Calculated properties

According to r2SCAN+SOC, rock-salt InN (space group Fm-3m) (-3% uniaxial strain along [110]) has a computed smallest direct gap of 1.282 eV. Measurements on unstrained InN (wurtzite, P63mc) find a band gap of 0.7 eV (298 K, approximate).

At the r2SCAN meta-GGA level, Al<sub>2</sub>Cd<sub>2</sub>Se<sub>5</sub> (space group P-3m1, trigonal) (in the Mg<sub>2</sub>Al<sub>2</sub>Se<sub>5</sub> lattice) shows a computed band gap of 1.00 eV.

At the vdW-DF3-opt2 level, MoSi<sub>2</sub>Ti<sub>3</sub> (space group Fmm2, orthorhombic) shows a volume of 15.0 Å³/atom.

At the optB88-vdW level, Al<sub>3</sub>AsGaSb<sub>3</sub> (space group P3m1, trigonal) shows a lowest optical phonon at the zone centre (negative if imaginary) of 27.66 cm⁻¹.